Calculated properties

compound; symmetry; theory; result
orthorhombic Ti5PdZn6; Immm, no. 71; r2SCAN; "maximum ρλ over the transport axes 38.2 ×10⁻¹⁶ Ω m²; transport spin polarisation -10 %"
rhombohedral CaSc3Rh4; R-3m, no. 166; r2SCAN; maximum ρλ over the transport axes 14.6 ×10⁻¹⁶ Ω m²
tetragonal TiTaGe2As2; P4mm, no. 99; r2SCAN; maximum ρλ over the transport axes 71.0 ×10⁻¹⁶ Ω m²
Mo2Co3Rh3; Pm; r2SCAN; maximum ρλ over the transport axes 25.1 ×10⁻¹⁶ Ω m²
orthorhombic YIrSb; Pnma, no. 62; r2SCAN; maximum ρλ over the transport axes 31.1 ×10⁻¹⁶ Ω m²
Zr2Au2Zn15; R-3m; r2SCAN; maximum ρλ over the transport axes 22.5 ×10⁻¹⁶ Ω m²
orthorhombic YMnAl2; Cmcm, no. 63; r2SCAN; "maximum ρλ over the transport axes 23.6 ×10⁻¹⁶ Ω m²; transport spin polarisation -3 %"
monoclinic La3Au8Sn3; C2/m, no. 12; r2SCAN; maximum ρλ over the transport axes 31.0 ×10⁻¹⁶ Ω m²